Computed values

DD-r2SCAN predicts that Sc on Hf's site next to interstitial Li in monoclinic HfO2 [P21/c] (in its lowest form at each charge) (remark: the supercell may bias an open shell's anisotropy; not checked against measurements) has a minimum principal component of the elastic dipole tensor, charge state +1, Fermi level at the valence band maximum (positive for expansion) of -3.8 eV, a middle eigenvalue of the elastic dipole tensor, charge state +1, E_F at the valence band maximum (positive for lattice expansion) of 0.7 eV and a largest principal value of the elastic dipole tensor in charge state +1 with the Fermi level at the VBM (positive for lattice expansion) of 9.1 eV.
DD-r2SCAN gives Ga on In's site next to Mo on In's site in bixbyite In2O3 [Ia-3] (in its lowest form at each charge) (remark: the supercell may bias an open shell's anisotropy; not checked against measurements) a minimum principal component of the elastic dipole tensor, charge state +2, Fermi level at the valence band maximum (positive for expansion) of -13.7 eV, a middle eigenvalue of the elastic dipole tensor, charge state +2, E_F at the valence band maximum (positive for lattice expansion) of -12.5 eV and a largest principal value of the elastic dipole tensor in charge state +2 with the Fermi level at the VBM (positive for lattice expansion) of -9.4 eV.
HSE06 predicts that Mg_Al-Si_Al in α-aluminum(III) oxide (energetically preferred configuration in each charge state) (remark: the pair may not be bound; not checked against measurements) has a minimum principal component of the elastic dipole tensor, charge state -2, Fermi level at the valence band maximum (positive for expansion) of 7.7 eV, a middle eigenvalue of the elastic dipole tensor, charge state -2, E_F at the valence band maximum (positive for lattice expansion) of 29.6 eV and a largest principal value of the elastic dipole tensor in charge state -2 with the Fermi level at the VBM (positive for lattice expansion) of 32.0 eV.
DD-r2SCAN predicts that Ga_Si-Sn_Si in elemental silicon (energetically preferred configuration in each charge state) has a minimum principal component of the elastic dipole tensor for q = 0 (positive = expansive) of 3.7 eV, an intermediate eigenvalue of the elastic dipole tensor in charge state 0 (positive for lattice expansion) of 11.5 eV and a largest principal value of the elastic dipole tensor in charge state 0 (positive for lattice expansion) of 11.5 eV.
r2SCAN gives B_Si-Mg_Si in 4H-carborundum [P63mc] (energetically preferred configuration in each charge state) (remark: the spin is unsure; not checked against measurements) a minimum principal component of the elastic dipole tensor for q = 0 (positive = expansive) of -1.1 eV, an intermediate eigenvalue of the elastic dipole tensor in charge state 0 (positive for lattice expansion) of 1.0 eV and a largest principal value of the elastic dipole tensor in charge state 0 (positive for lattice expansion) of 3.4 eV.
DD-r2SCAN predicts that Ge_Zr-Ta_Zr in monoclinic zirconium(IV) oxide (energetically preferred configuration in each charge state) (remark: not checked against measurements) has a minimum principal component of the elastic dipole tensor, charge state +1, Fermi level at the valence band maximum (positive for expansion) of -22.3 eV, a middle eigenvalue of the elastic dipole tensor, charge state +1, E_F at the valence band maximum (positive for lattice expansion) of -13.7 eV and a largest principal value of the elastic dipole tensor in charge state +1 with the Fermi level at the VBM (positive for lattice expansion) of -3.0 eV.
r2SCAN predicts that the point defect Br_i in cubic calcium difluoride [Fm-3m] (lowest-energy state along the hop path) (remark: not checked against measurements) has a minimum principal component of the elastic dipole tensor, charge state -1, Fermi level at the valence band maximum (positive for expansion) of 17.0 eV, a middle eigenvalue of the elastic dipole tensor, charge state -1, E_F at the valence band maximum (positive for lattice expansion) of 19.2 eV and a largest principal value of the elastic dipole tensor in charge state -1 with the Fermi level at the VBM (positive for lattice expansion) of 27.9 eV.
HSE06 predicts that Y_Zr-v_O in hafnium zirconate [Pc] (ordered alloy, ground-state structure in each charge state) (remark: the supercell may bias an open shell's anisotropy; not checked against measurements) has a minimum principal component of the elastic dipole tensor, charge state +2, Fermi level at the valence band maximum (positive for expansion) of 2.9 eV, a middle eigenvalue of the elastic dipole tensor, charge state +2, E_F at the valence band maximum (positive for lattice expansion) of 7.4 eV and a largest principal value of the elastic dipole tensor in charge state +2 with the Fermi level at the VBM (positive for lattice expansion) of 12.7 eV.
HSE06 predicts that interstitial Ga in BN [F-43m] (in the lowest form on its migration path) (remark: a rival form or path lies close; not checked against measurements) has a minimum principal component of the elastic dipole tensor, charge state +1, Fermi level at the valence band maximum (positive for expansion) of 40.0 eV, a middle eigenvalue of the elastic dipole tensor, charge state +1, E_F at the valence band maximum (positive for lattice expansion) of 43.8 eV and a largest principal value of the elastic dipole tensor in charge state +1 with the Fermi level at the VBM (positive for lattice expansion) of 72.3 eV.
DD-r2SCAN gives Mn_Ga-Be_i in gallium mononitride (energetically preferred configuration in each charge state) (remark: not checked against measurements) a minimum principal component of the elastic dipole tensor, charge state +2, Fermi level at the valence band maximum (positive for expansion) of 6.0 eV, a middle eigenvalue of the elastic dipole tensor, charge state +2, E_F at the valence band maximum (positive for lattice expansion) of 13.5 eV and a largest principal value of the elastic dipole tensor in charge state +2 with the Fermi level at the VBM (positive for lattice expansion) of 14.1 eV.
HSE06 predicts that the point defect La_i in quartz-type germanium(IV) oxide (lowest-energy state along the hop path) (remark: a rival form or path lies close; depends on the cell's size; not checked against measurements) has a minimum principal component of the elastic dipole tensor, charge state +3, Fermi level at the valence band maximum (positive for expansion) of -1.2 eV, a middle eigenvalue of the elastic dipole tensor, charge state +3, E_F at the valence band maximum (positive for lattice expansion) of 3.7 eV and a largest principal value of the elastic dipole tensor in charge state +3 with the Fermi level at the VBM (positive for lattice expansion) of 9.6 eV.
DD-r2SCAN gives Ga_Mg-Li_Mg in magnesium monoxide (energetically preferred configuration in each charge state) (remark: the supercell may bias an open shell's anisotropy; not checked against measurements) a minimum principal component of the elastic dipole tensor, charge state +1, Fermi level at the valence band maximum (positive for expansion) of -1.1 eV, a middle eigenvalue of the elastic dipole tensor, charge state +1, E_F at the valence band maximum (positive for lattice expansion) of -0.7 eV and a largest principal value of the elastic dipole tensor in charge state +1 with the Fermi level at the VBM (positive for lattice expansion) of 0.6 eV.
HSE06 predicts that Ca_La-v_La in hexagonal lanthanum sesquioxide [P-3m1] (lowest-energy state along the hop path) (remark: the pair may not be bound; a rival form or path lies close; not checked against measurements) has a minimum principal component of the elastic dipole tensor, charge state -4, Fermi level at the valence band maximum (positive for expansion) of 5.2 eV, a middle eigenvalue of the elastic dipole tensor, charge state -4, E_F at the valence band maximum (positive for lattice expansion) of 11.5 eV and a largest principal value of the elastic dipole tensor in charge state -4 with the Fermi level at the VBM (positive for lattice expansion) of 12.3 eV.
DD-r2SCAN predicts that C_Si-Na_i in α-quartz silicon(IV) oxide (energetically preferred configuration in each charge state) (remark: not checked against measurements) has a minimum principal component of the elastic dipole tensor, charge state +1, Fermi level at the valence band maximum (positive for expansion) of -9.4 eV, a middle eigenvalue of the elastic dipole tensor, charge state +1, E_F at the valence band maximum (positive for lattice expansion) of -6.8 eV and a largest principal value of the elastic dipole tensor in charge state +1 with the Fermi level at the VBM (positive for lattice expansion) of 0.7 eV.
r2SCAN gives Fe_Ga-Sn_Ga in beta-gallium sesquioxide (energetically preferred configuration in each charge state) (remark: the supercell may bias an open shell's anisotropy; not checked against measurements) a minimum principal component of the elastic dipole tensor, charge state +1, Fermi level at the valence band maximum (positive for expansion) of 7.8 eV, a middle eigenvalue of the elastic dipole tensor, charge state +1, E_F at the valence band maximum (positive for lattice expansion) of 9.7 eV and a largest principal value of the elastic dipole tensor in charge state +1 with the Fermi level at the VBM (positive for lattice expansion) of 10.6 eV.
DD-r2SCAN gives Si on Al's site next to a vacancy of O in rhombohedral LaAlO3 [R-3c] (in its lowest form at each charge) (remark: rough, as the host's stress is far from linear; the pair may not be bound; the supercell may bias an open shell's anisotropy; not checked against measurements) a minimum principal component of the elastic dipole tensor, charge state +2, Fermi level at the valence band maximum (positive for expansion) of -6.8 eV, a middle eigenvalue of the elastic dipole tensor, charge state +2, E_F at the valence band maximum (positive for lattice expansion) of -3.5 eV and a largest principal value of the elastic dipole tensor in charge state +2 with the Fermi level at the VBM (positive for lattice expansion) of -2.6 eV.